HISS run on monoclinic HfO2 in P21/c, interstitial Cu, net spin 1 μB at charge 0 and 0 μB at charge -1 (remark: one charge is never the lowest (negative U); such barriers missed their lab check, and real ones can be far lower) finished: classical thermal barrier for electron capture from the 1D configuration-coordinate model, starting charge state 0 = 0.00 eV, activation barrier for capture of an electron at charge 0, Marcus model = 0.00 eV
HISS run on beta-Si3N4 in P63/m, Si on N's site, on the N site with 3 Si neighbours at a mean 1.73 Å, net spin 0 μB at charge +1 and 1 μB at charge 0 (remark: one charge is never the lowest (negative U); such barriers missed their lab check, and real ones can be far lower) finished: classical thermal barrier for electron capture from the 1D configuration-coordinate model, starting charge state +1 = 0.49 eV, activation barrier for capture of an electron at charge +1, Marcus model = 0.16 eV
DD-r2SCAN run on wurtzite gallium nitride in P63mc, antimony-for-gallium substitution (SbGa), net spin moment: 0 μB for charge +2, 1 μB for charge +1 (remark: from an extrapolated curve; such barriers missed their lab check, and real ones can be far lower) finished: classical thermal barrier for electron capture from the 1D configuration-coordinate model, starting charge state +2 = 0.02 eV, activation barrier for capture of an electron at charge +2, Marcus model = 0.00 eV, non-radiative hole-capture barrier by Marcus theory, starting from charge state +1 = 1.26 eV
HISS run on α-quartz SiO2 in P3221, interstitial F next to interstitial H, net spin 1 μB at charge +1 and 0 μB at charge 0, in a metastable form at charge +1 (remark: from an extrapolated curve; such barriers missed their lab check, and real ones can be far lower) finished: classical hole capture barrier at charge 0 from the configuration coordinate diagram = 0.26 eV, non-radiative hole-capture barrier by Marcus theory, starting from charge state 0 = 0.29 eV
r²SCAN run on 4H-SiC in P63mc, interstitial Ag, net spin 1 μB at charge 0 and 0 μB at charge -1, in a metastable form at charge 0 (remark: one charge is never the lowest (negative U); such barriers missed their lab check, and real ones can be far lower) finished: classical thermal barrier for electron capture from the 1D configuration-coordinate model, starting charge state 0 = 0.19 eV, activation barrier for capture of an electron at charge 0, Marcus model = 0.14 eV, non-radiative hole-capture barrier by Marcus theory, starting from charge state -1 = 1.06 eV
HSE run on diamond cubic Si in Fd-3m, interstitial B, net spin 1 μB at charge 0 and 0 μB at charge -1 (remark: one charge is never the lowest (negative U); from an extrapolated curve; such barriers missed their lab check, and real ones can be far lower) finished: classical thermal barrier for electron capture from the 1D configuration-coordinate model, starting charge state 0 = 0.01 eV, classical hole capture barrier at charge -1 from the configuration coordinate diagram = 0.38 eV